F-Ge(100) surface (2×1, 1 F on each dimer atom), etch step Br2(g) → Br (on a further Ge and a further Ge) + Br (on the site's own Ge), with the surface's Ge-Ge parted, and Ge-F formed (the first reaction of Br2 near the Ge-Ge back bond of (*Ge)2GeF2; once the site has reacted with 1 F2), 1.28 nm² supercell | RPBE//r2SCAN+rVV10 (remark: r2SCAN+rVV10 missed its lab check on barriers; another bond may react more easily) | forward barrier from the adsorbed state: 0.59 eV | transition-state energy minus the sum of the isolated reactant energies: 1.02 eV | ΔE‡_rev: 1.24 eV | Ea,overall (largest value of later-state energy minus earlier-state energy): 1.02 eV
amorphous SiO2 surface bearing 4.1 OH per square nanometre, etch step (*O)2Si(OH)2 + HF(g) + HF(g) → (*O)SiF(OH)2 + *OH + HF(g) (HF breaking the Si-O back bond, with a second HF as the proton's relay), Si site, starting Si-O bonds (Å): 1.60, 1.63, 1.64, 1.64, cell 1.45 nm² | HSE06-D3(BJ)//r2SCAN+rVV10 (remark: r2SCAN+rVV10 missed its lab check on barriers; a higher saddle may lie on the way; one patch of a glass that a learned potential made; one site of one small amorphous model; the surface is metastable, as it has a lower form) | activation energy Ea, referenced to the adsorbed state: 1.47 eV | relative energy of the transition state, with the separated reactants as zero: 0.21 eV | ETS − E_products(ads): 0.79 eV
bare amorphous Al2O3, etch step CCl4(g) → CCl3 (near the surface, with no covalent bond to it) + Cl (on 1 Al), with the surface's Al-O formed, where the CCl3 is held as a cation (CCl4 breaking its C-Cl bond), 1.11 nm² cell | rev-vdW-DF2//r2SCAN+rVV10 (remark: not checked against measurements; one patch of a glass that a learned potential made) | forward barrier from the adsorbed state: 0.26 eV | transition-state energy minus the sum of the isolated reactant energies: -0.38 eV | ΔE‡_rev: 0.11 eV | Ea,overall (largest value of later-state energy minus earlier-state energy): 0.26 eV
NH2/OH/NH-terminated a-Si2N2O (1.7, 3.4 and 3.4 groups/nm², respectively), etch step (*NH)2(*O)SiF + HF(g) + HF(g) → (*NH)(*O)SiF2 + *NH2 + HF(g) (HF breaking the Si-N back bond, with a second HF as the proton's relay), Si–F = 1.59 Å, Si–O = 1.64 Å and Si–N = 1.69/1.71 Å at the reacting Si before scission of its 1.71 Å bond, 1.18 nm² supercell | rev-vdW-DF2//r2SCAN+rVV10 (remark: r2SCAN+rVV10 missed its lab check on barriers; a higher saddle may lie on the way; a proton is already shared or passed in the adsorbed state; its edge-sharing tetrahedra may be unusually reactive; one patch of a glass that a learned potential made; one site of one small amorphous model; the saddle covers only a later part of the step; the saddle covers only part of the step; the surface is metastable, as it has a lower form) | forward barrier from the adsorbed state: 0.81 eV
clean AlN(10-10), reaction C3H8(g) → CH(CH3)2* + H* (dissociative adsorption; CH(CH3)2 goes to the Al atom and H to the N atom) at two bonded surface atoms (bare Al and bare N), 1.23 nm² cell | HSE06-D3(BJ)//r2SCAN+rVV10 (remark: r2SCAN+rVV10 missed its lab check on barriers) | Ea (relative to the adsorbed state): 0.85 eV | ΔE‡ measured from the infinitely separated reactants: 0.15 eV | backward reaction barrier: 1.91 eV | overall kinetic barrier (largest cumulative energy climb between any state and a later one): 0.85 eV
otherwise H-covered Ge(001)-2×1, reaction H* + Cl* → HCl(g) (recombinative desorption) at neighbouring atoms of two dimers in one row (Ge-H and Sn-Cl), 2.56 nm² cell | r2SCAN+rVV10 (remark: this method missed its lab check on barriers; no saddle was found) | barrier height: 2.15 eV
clean InN(0001)-2×2 with In adatoms, reaction SiH2Cl2(g) → SiH2Cl* + Cl* (dissociative adsorption; SiH2Cl goes to the In adatom and Cl to the In rest atom) at an adatom and the nearest rest atom (bare In and bare In), 1.30 nm² cell | HSE06-D3(BJ)//r2SCAN+rVV10 (remark: r2SCAN+rVV10 missed its lab check on barriers; a lower path may exist; the path was followed in a higher electronic state) | Ea (relative to the adsorbed state): 0.53 eV | ΔE‡ measured from the infinitely separated reactants: -0.24 eV | overall kinetic barrier (largest cumulative energy climb between any state and a later one): 0.53 eV
NH2- and H-covered GaN(10-10), each outermost Ga bearing one NH2 and each outermost N one H, reaction N-GaMe2* + NH2 → N-GaMe(NH2)* + Me (ligand's substitution by a radical; following N-H* + GaMe3 → N-GaMe2* + CH4; the grafted Ga is bonded to one N and one NH2 of the surface), surface cell area 0.99 nm² | rev-vdW-DF2//r2SCAN+rVV10 (remark: not checked against measurements) | Ea (relative to the adsorbed state): 0.70 eV | ΔE‡ measured from the infinitely separated reactants: 0.52 eV | barrier for the back reaction of the adsorbed products: 1.58 eV | overall barrier height, largest energy difference between any state and a later, higher one, counting desorption: 0.70 eV
bare InAs(110) surface, etch step (*AsH)(*Cl)InCl2 → the surface without it + InCl3(g) (InCl3 leaving; once the site has reacted with 3 HCl), surface unit cell of 1.57 nm² | r2SCAN+rVV10 (remark: not checked against measurements; it's only for a move to another site; the saddle may be that of another motion) | activation energy barrier: 0.66 eV | ETS − E_products(ads): 0.66 eV | maximum energy climb along the path through desorption, from any state to a later one: 1.86 eV
H-saturated 3C-SiC(001) (2×1) surface, reaction SiHCl(g) + H* → SiH2Cl* (insertion in a surface bond) at a surface Si atom, surface cell area 1.52 nm² | r2SCAN+rVV10 (remark: not checked against measurements) | Ea (relative to the adsorbed state): 0.10 eV | ΔE‡ measured from the infinitely separated reactants: -0.67 eV | backward reaction barrier: 1.58 eV
β-Si3N4(0001) with 6.0 NH2 and 6.0 NH per nm², reaction N-H* + [Cu(iPr-amd)]2 → N-Cu2(iPr-amd)* + HiPr-amd (first ligand exchange; iPr-amd = N,N'-diisopropylacetamidinato), 1.50 nm² cell | rev-vdW-DF2//r2SCAN+rVV10 (remark: r2SCAN+rVV10 missed its lab check on barriers; crowded by its periodic images) | forward barrier from the adsorbed state: 0.92 eV | energy of the activated complex with the isolated reactants taken as zero: -0.26 eV | transition-state energy relative to the adsorbed products: 0.25 eV
Si(100)-(2×1) slab fully Br-capped at the dimers, one Br per dimer atom, etch step (*Si)2(*SiBr)SiBr + F(g) → (*Si)2SiBrF + *SiBr• (F• breaking the Si-Si dimer bond), surface unit cell of 1.18 nm² | rev-vdW-DF2//r2SCAN+rVV10 (remark: r2SCAN+rVV10 missed its lab check on barriers; a barrierless path may exist; a lower path may exist; its electronic state is in doubt; other bonds change too; semilocal DFT tends to lower or remove radicals' barriers; the etchant has already bound at the start; the path was followed in a higher electronic state; the saddle may be that of another motion) | activation barrier from the start of the path: 0.31 eV | relative energy of the transition state, with the separated reactants as zero: -3.03 eV
hydroxylated monoclinic HfO2(-111), with 2.3 terminal OH and 2.3 bridging OH per nm², reaction O-H* + PCl3 → O-PCl2* + HCl (first ligand exchange), 1.31 nm² cell | HSE06-D3(BJ)//r2SCAN+rVV10 (remark: r2SCAN+rVV10 missed its lab check on barriers; the barrier may be largely the molecule's release from another site; the saddle covers only part of the step) | forward barrier from the adsorbed state: 0.61 eV | energy of the activated complex with the isolated reactants taken as zero: -0.39 eV | largest energy rise from any state to any later state along the reaction coordinate, including product desorption: 1.11 eV
amorphous Si:H at 10 at.% H concentration (cell composition H12Si108), reaction Si-Si + CH3OH → Si-OCH3 + H-Si of one molecule with one Si-Si bond, cleaving one typical 2.38 Å bond, attacked Si 4-fold and leaving Si 4-fold coordinated by Si, angles to the bond at the leaving atom 96°, 110° and 131° | r2SCAN+rVV10 (remark: barely checked against measurements; a learned potential made the glass; other bonds change too; probably about 0.2 eV too low, to judge by coupled cluster on molecules; the highest of 2 saddles) | activation barrier ΔE‡ referenced to the molecule's most stable precursor state at the bond: 2.97 eV
Ta(110) clean surface, reaction OMe* → H2C=O* + H* (ligand's decomposition on a metal; following MeOH → OMe* + H), surface cell area 1.23 nm² | rev-vdW-DF2//r2SCAN+rVV10 | barrier height: 0.87 eV | backward reaction barrier: 1.09 eV
(100) surface of HfF4, ligand transfer F* + Ga(CH3)3 → CH3* + GaF(CH3)2, which hands CH3 to a top Hf atom (originally bonded to 6 F), surface unit cell of 1.52 nm² | rev-vdW-DF2//r2SCAN+rVV10 (remark: r2SCAN+rVV10 missed its lab check on barriers; a lower path may exist) | activation energy Ea, referenced to the adsorbed state: 0.15 eV | relative energy of the transition state, with the separated reactants as zero: -0.61 eV | ETS − E_products(ads): 0.16 eV